First-principles data

formula; space group; functional; result
TiAlPt10P2; I4/mmm; HSE; average DOS within approximately ±0.4 eV of the Fermi level 0.297 states/eV per atom
Mn3CuPtNi7; Pmmm, orthorhombic; r²SCAN; magnetic moment 1.3 μ_B/atom
K2In; P6/mmm, hexagonal; AM05; "elastic stiffness constant C13 3.87 GPa; elastic stiffness constant C33 16.92 GPa; elastic stiffness constant C44 2.49 GPa; VRH Poisson's ratio 0.319; aggregate compressional wave velocity VP 2.465 km/s; transverse sound velocity vt of the polycrystalline aggregate 1.270 km/s"
SrGeF; R-3m, rhombohedral; GGA-PBEsol; K0 59 GPa